{"compound": "gas-phase dissociative ionization e⁻ + Ga(O)Me → GaO⁺ + CH3 + 2 e⁻", "method": "r2SCAN-D4//ωB97X-D3(BJ)", "remark": "not checked against measurements", "thermochemical threshold energy at 0 K [eV]": 12.69}
{"compound": "gas-phase dissociative ionization e⁻ + Rh(C5Me5)(C2H4) → Rh(C5Me5)⁺ + C2H4 + 2 e⁻", "method": "PBE0-D3(BJ)//ωB97X-D3(BJ)", "remark": "not checked against measurements", "thermochemical threshold energy at 0 K [eV]": 7.60}
{"compound": "gas-phase dissociative ionization e⁻ + GaMe2(iPr) → GaMe2 + iPr⁺ + 2 e⁻", "method": "PBE0-D3(BJ)//ωB97X-D3(BJ)", "remark": "not checked against measurements", "thermochemical threshold energy at 0 K [eV]": 10.04}
{"compound": "gas-phase dissociative ionization e⁻ + AlMe2(OPh) → AlMe2⁺ + OPh + 2 e⁻", "method": "PBE0-D3(BJ)//ωB97X-D3(BJ)", "remark": "not checked against measurements", "thermochemical threshold energy at 0 K [eV]": 10.34}
{"compound": "the gas-phase dissociative ionization e⁻ + SH(OMe) → SH + OCH3⁺ (rearranged) + 2 e⁻", "method": "CCSD(T)//ωB97X-D3(BJ)", "remark": "not checked against measurements", "thermochemical threshold energy at 0 K [eV]": 9.68}
{"compound": "the gas-phase dissociative ionization e⁻ + CuCp(N2) → Cu(N2) + Cp⁺ + 2 e⁻", "method": "B2GP-PLYP-D3(BJ)//ωB97X-D3(BJ)", "remark": "not checked against measurements; a ligand is only loosely held, with no true bond", "thermochemical threshold energy at 0 K [eV]": 11.75}
{"compound": "dissociative electron attachment to gas-phase InHBr2 yielding Br⁻ and InHBr", "method": "ωB97M-V//ωB97X-D3(BJ)", "remark": "not checked against measurements", "thermochemical threshold energy at 0 K [eV]": 0.13}
{"compound": "the gas-phase ion-pair formation e⁻ + POF2 → POF⁺ + F⁻ + e⁻", "method": "PBE0-D3(BJ)//ωB97X-D3(BJ)", "remark": "not checked against measurements", "thermochemical threshold energy at 0 K [eV]": 11.88}
{"compound": "formation of the YCl(NCO)⁺/Cl⁻ ion pair in electron collisions with free YCl2(NCO) molecules", "method": "B2GP-PLYP-D3(BJ)//ωB97X-D3(BJ)", "remark": "not checked against measurements", "thermochemical threshold energy at 0 K [eV]": 8.24}
{"compound": "dissociative ionization of gas-phase RuHF2 by electron impact to give RuHF⁺ + F + 2e⁻", "method": "PBE0-D3(BJ)//ωB97X-D3(BJ)", "remark": "not checked against measurements", "thermochemical threshold energy at 0 K [eV]": 13.66}
{"compound": "dissociative ionization of gas-phase GeS2 by electron impact to give GeS⁺ + S + 2e⁻", "method": "PBE0-D3(BJ)//ωB97X-D3(BJ)", "remark": "not checked against measurements", "thermochemical threshold energy at 0 K [eV]": 12.66}
{"compound": "gas-phase dissociative electron attachment e⁻ + nBu → CH3CH2CH2CH⁻ + H", "system": "parent molecule: butyl radical", "method": "PBE0-D3(BJ)//ωB97X-D3(BJ)", "remark": "not checked against measurements", "thermochemical threshold energy at 0 K [eV]": 4.05}
{"compound": "dissociative attachment of a free electron to VOCl3 (gas phase, products VOCl2⁻ and Cl)", "method": "PBE0-D3(BJ)//ωB97X-D3(BJ)", "remark": "not checked against measurements", "thermochemical threshold energy at 0 K [eV]": 0.35}
{"compound": "gas-phase dissociative ionization e⁻ + butyrolactone → C4H5O2⁺ (SMILES O=C1[CH]CCO1) (rearranged) + H + 2 e⁻", "system": "parent molecule: γ-butyrolactone", "method": "ωB97M-V//ωB97X-D3(BJ)", "thermochemical threshold energy at 0 K [eV]": 12.39}
{"compound": "gas-phase dissociative ionization e⁻ + SiPh → Si⁺ + Ph + 2 e⁻", "method": "r2SCAN-D4//ωB97X-D3(BJ)", "remark": "not checked against measurements", "thermochemical threshold energy at 0 K [eV]": 11.67}
{"compound": "gas-phase dissociative electron attachment e⁻ + InMe(SMe) → InMe⁻ + SMe", "method": "r2SCAN-D4//ωB97X-D3(BJ)", "remark": "not checked against measurements", "thermochemical threshold energy at 0 K [eV]": 1.39}